{"formula": "GdV₀.₈₇₅Al₀.₁₂₅O₃", "sg": "Pnma, no. 62", "case": "substitutionally disordered alloy", "xc": "r2SCAN+U", "mixing energy [meV per atom]": 4.6, "interaction parameter Ω [eV per shared site]": 0.213, "net spin magnetic moment per atom [μB per atom]": 1.05, "density [g/cc]": 7.38, "excess volume over the linear Vegard interpolation between end members [%]": 0.1}
{"formula": "tetragonal Ba₄Zr₃TiO₁₂", "sg": "P4/mmm, no. 123", "case": "(101) slab, top layer half a plane of BaO, then ZrO₂ and BaO, from the bulk band edges", "xc": "r²SCAN", "E_vac − E_VBM [eV]": 4.55}
{"formula": "Ca3Pt7Al2", "sg": "R-3m", "case": "(0001) surface, ending in half a plane of Pt over Ca", "xc": "r²SCAN", "outward shift δz of outer Pt atoms with respect to mid-slab [Å]": -0.02}
{"formula": "monoclinic AsS₂", "sg": "P2₁, no. 4", "case": "electron trapped by its own lattice distortion", "xc": "r2SCAN+rVV10", "remark": "no self-trapped carrier was found", "polaron binding energy [eV]": 0.00}
{"formula": "baddeleyite-type HfO₂", "case": "pair made of a Cu interstitial defect and a Zr-on-Hf substitution", "xc": "PBE0", "E_bind (isolated defects minus complex) for Zr_Hf[0] + Cuᵢ[3+] ⇌ (Zr_Hf–Cuᵢ)[3+] [eV]": 0.07, "E_bind (isolated defects minus complex) for Zr_Hf[0] + Cuᵢ[2+] ⇌ (Zr_Hf–Cuᵢ)[2+] [eV]": 0.02, "E_bind (isolated defects minus complex) for Zr_Hf[0] + Cuᵢ[+] ⇌ (Zr_Hf–Cuᵢ)[+] [eV]": 0.02, "E_bind (isolated defects minus complex) for Zr_Hf[0] + Cuᵢ[-] ⇌ (Zr_Hf–Cuᵢ)[-] [eV]": 0.20}
{"formula": "tetragonal Sc₂Rh₅ZnB₂", "sg": "P4/mbm, no. 127", "case": "(210) slab, top layer Rh₂B₂, then Rh and, on the other side, top layer Sc, then Sc and Rh₃Zn", "xc": "r²SCAN", "mean surface excess energy per unit area [J/m^2]": 2.24, "mean direction-averaged surface stress (tensile positive) [N/m]": 1.5}
{"formula": "triclinic Tl₂GeSe₃", "sg": "P1̄, no. 2", "case": "Pb-on-Tl substitution, site 2i at 0.25 0.18 0.89, in the growth that favours it most", "xc": "r2SCAN+rVV10 with HSE06 band edges", "E_form at the VBM (q = +1) [eV]": -0.35, "E_form at the VBM (q = -1) [eV]": 2.01}
{"formula": "cubic Zr₃Zn₃N", "sg": "Fd3̄m, no. 227", "case": "isolated Al solute atom", "xc": "r²SCAN", "remark": "it replaces Zn; with a chemical potential of -0.44 eV for the replaced atom", "ΔH_sol (elemental solute reference) [eV]": -0.87}
{"formula": "orthorhombic CsNbB₂O₆", "sg": "Pmn2₁, no. 31", "case": "B interstitial", "xc": "r2SCAN with HSE06 band edges", "remark": "further charges may be stable", "unpaired-electron count n_unp at a net charge of +3": 0.00, "unpaired-electron count n_unp at a net charge of +2": 1, "unpaired-electron count n_unp at a net charge of 0": 1}
{"formula": "smirnite (Bi₂O₂(TeO₃))", "case": "Bi interstitial", "xc": "r2SCAN+rVV10 with HSE06 band edges", "remark": "further charges may be stable", "transition level ε(3+/+) measured from the VBM [eV]": 1.81, "transition level ε(3+/+) measured down from the CBM [eV]": 1.33}
{"formula": "rhombohedral BaTiO₃", "sg": "R3m, no. 160", "case": "F-on-O substitution", "xc": "HSE06", "remark": "further charges may be stable", "transition level ε(+/0) measured from the VBM [eV]": 3.47, "donor ionization energy (+/0) [eV]": 0.73}
{"formula": "tetragonal La₂MnRh₃Ge₄", "sg": "P4̄m2, no. 115", "case": "neutral vacancy on the Mn sublattice, Mn-rich", "xc": "r²SCAN", "defect formation energy [eV]": 1.03}